Al(CH3)2Cp adsorbed on Al-terminated RuAl(100) was studied in rev-vdW-DF2, where its nearest-neighbor distance from adsorbate Al to surface Al equals 2.51 Å, its shortest Al–Ru bond length between adsorbate and surface equals 2.70 Å, its shortest C–Al bond length between adsorbate and surface equals 2.11 Å, its longest Al-C bond length in the adsorbate equals 2.37 Å and its longest C-C bond length in the adsorbate equals 1.58 Å.